Within r²SCAN, Li segregated at the Σ5 (310)[001] symmetric tilt grain boundary in fcc Cu (solute on the Cu site 2.1 Å away from the interface plane, boundary area of 0.81 nm² per solute atom) (remark: this method missed its lab check) is found to have a segregation energy relative to a substitutional site in bulk Cu (negative = favorable segregation) of -0.04 eV.